## tetragonal La2Rh4GaSn3 in P-4m2, no. 115, neutral tin monovacancy (5-fold site), simulation box of 30 atoms
r²SCAN+SOC results
density of states within about 0.4 eV of the Fermi level: 0.634 states/eV per atom